Computed values

ClF3 adsorbed on amorphous HfO2 with 6.7 F per nm², coverage 0.84 per nm², intact | ωB97M-V//r²SCAN+rVV10 (remark: not checked against measurements; partly dissociated, with a bond stretched by over 18%; one small patch, and a learned potential made the glass; the surface is metastable, as it has a lower form; at best metastable, as a reacted form is lower in r2SCAN+rVV10) | E_slab+ads − E_slab − E_ads,free: -0.85 eV
Si–N bond-breaking reaction between H2PO4⁻ and a cluster mimicking silicon nitride (Si(NH2)2F-NHSiH3) under aqueous conditions, 3 further explicit waters, etchant at 1 mol/L, associative path | LC-ωPBE-D3(BJ)/SMD//B3LYP-D4 (remark: this method missed its lab check; the change with temperature is unreliable; probably overstates the barrier, as another protonated group would leave first; rough, as its top isn't a saddle; B3LYP-D4 and ωB97M-V disagree, so the saddle may be misplaced; ωB97M-V's Si-N barriers are far below those from measured etch rates) | log10 of the Eyring rate constant per bond (s⁻¹) at 80 °C and 1 M etchant: 2.2 | log10 of the Eyring rate constant per bond (s⁻¹) at 160 °C and 1 M etchant: 4.4
wurtzite BeO, Ni–vacancy pair moving on the Be sublattice, path: the lowest for long-range travel within one plane, charge -2 | r2SCAN (remark: a rival form or path lies close; the supercell may bias an open shell's anisotropy; not checked against measurements) | activation energy for migration under hydrostatic strain, volume change -1.5%: 1.836 eV | activation energy for migration under hydrostatic strain, volume change +1.5%: 1.772 eV | migration barrier E_m (ε_biaxial = -2%, (001) plane): 2.068 eV | migration barrier E_m (ε_biaxial = +2%, (001) plane): 1.534 eV | activation energy for migration in the most favorable orientation, uniaxially stressed along [100] to -1% strain: 1.852 eV | activation energy for migration in the most favorable orientation, uniaxially stressed along [100] to +1% strain: 1.724 eV
nitrogen vacancy (V_N) in the vicinity of the Al2O3/GaN(0001) interface, 6.1 Å into the GaN from interface 2, the N face, (000-1), of GaN against Al2O3, total charge +2, reaction: H in the N vacancy → the vacancy + H on a nearby anion | HSE06 (remark: one path at one site in one model; not checked against measurements) | forward energy barrier: 2.36 eV
ZrB2 (space group P6/mmm), vacancy-mediated Nb diffusion, on Zr's site, paired with a vacancy of Zr, rich limits set by the pure elements or spontaneous vacancies, ignoring other compounds | RPBE on r²SCAN geometries (remark: the same calculation in r2SCAN missed its lab check; may not be converged with the cell's size; diffusion in real samples may be far faster) | activation energy of diffusion with equilibrium vacancies, Zr-rich: 11.18 eV | activation energy of diffusion with equilibrium vacancies, B-rich: 8.20 eV
amorphous In-Ga-Zn oxide (In:Ga:Zn = 1:2:1), O atom (bonded to 3 Ga and 1 Zn; 3.10 Å from the defect) at interstitial H (charge +1; as a hydroxyl; nearest metals Ga at 2.4 Å, Ga at 2.5 Å, Zn at 2.9 Å, In at 3.1 Å and Ga at 3.2 Å) | HSE06 on r²SCAN geometries (remark: such values missed their lab check; a learned potential made the glass) | ¹⁷O quadrupolar coupling constant C_Q: -2.43 MHz
a-GaZnO (Ga:Zn = 1:2), Zn atom (bonded to 4 O at 1.91 to 2.06 Å) (the highest in coupling of 3 such), defect-free, quenched sample 4 | LAK on r²SCAN geometries (remark: such values missed their lab check; a learned potential made the glass) | ⁶⁷Zn quadrupolar coupling constant C_Q: 21.7 MHz
V2N (space group P-31m), substitutional In on the vanadium site | RPBE on r²SCAN geometries (remark: not checked against measurements) | dissolution energy of In with elemental bulk In and V as reference states: 4.16 eV
Au self-diffusion along the Σ5 (001) twist grain boundary in fcc Au | r2SCAN (remark: this method missed its lab check; may depend on the cell's width) | Au self-interstitial formation energy: 0.52 eV
α-Al2O3, pair made of substitutional Ca on the Al site and the O vacancy, charge 0, spin 1/2, about C1 symmetry, nucleus: O with 4 Al at 1.87 to 1.98 Å, 3.28 Å from the atom with the most spin | HSE06 | ¹⁷O isotropic hyperfine coupling constant: -38.1 MHz | electron–nuclear dipolar coupling constant T for ¹⁷O (A∥ = A_iso + 2T): -6.35 MHz | quadrupolar coupling constant χ of oxygen-17: 2.24 MHz | EFG asymmetry parameter η: 0.46 | ∫(ρ↑ − ρ↓) dV over the atom's Voronoi cell: 0.055 electrons | spin-up minus spin-down s occupation in the atom's PAW sphere: 0.004 electrons
carbon dangling bond (three silicon neighbors) with added fluorine near the interface between SiO2 and the polar faces of 4H-SiC (model 3), 0.9 Å into the 4H-SiC from interface 2, the C face, (000-1), of 4H-SiC against SiO2 | HISS (remark: one site in one model; the site was built around H, so may be tight; a lower structure may be missing; not checked against measurements) | ΔE_r for passivation at E_F = (E_c + E_v)/2 of 4H-SiC (atoms exchanged with F2 molecules, negative = exothermic): -2.91 eV | reaction energy for defect + HF → passivated defect + 1/2 H2 (negative if exothermic), Fermi level at midgap of 4H-SiC: 0.13 eV
a-InZnO (In:Zn = 2:1), O atom (of a hydroxyl; neighbours Zn at 2.02 Å (which has 4 O), Zn at 2.13 Å (5 O), In at 2.24 Å (6 O); H at 0.982 Å; 0.98 Å from the defect) at interstitial H (charge +1; as a hydroxyl; nearest metals Zn at 2.3 Å, In at 2.6 Å, In at 2.6 Å, Zn at 2.6 Å and In at 2.9 Å) | r²SCAN with a full core hole (remark: such values missed their lab check; a learned potential made the glass) | O K-edge XANES onset shift (same atom, with defect minus without): 2.33 eV | O K-edge XANES centroid shift (same atom, with defect minus without): 0.92 eV